HSE06-D3(BJ)//r²SCAN+rVV10 run on hydroxylated hexagonal La2O3(0001), with 10.0 OH per nm², reaction O-H* + O-Zr(C5H5)(NMe2)2* → (O)2Zr(C5H5)(NMe2)* + HNMe2 (later ligand exchange; following O-H* + ZrCp(NMe2)3 → O-Zr(C5H5)(NMe2)2* + HNMe2; the grafted Zr is bonded to one O and one OH of the surface), 1.20 nm² cell (remark: r2SCAN+rVV10 missed its lab check on barriers; may be largely strain; other bonds change too; the path ends above the lowest product, and the step's own rise may be far lower) finished: effective energy barrier including the desorption step (largest climb from any state to any later state) = 0.65 eV